1. amorphous Ge27S28Te24Se21: DFT-r2SCAN (remark: a learned potential made the glass) total dielectric constant (electronic + ionic) 10.294
2. amorphous molybdenum-tantalum-nickel (59 at.% Mo, 29 at.% Ta and 12 at.% Ni): DFT-r2SCAN (remark: a learned potential made the glass; some cells are partly ordered; this method failed its lab check) total thermal conductivity κ_tot at 600 K 13.1 W/m·K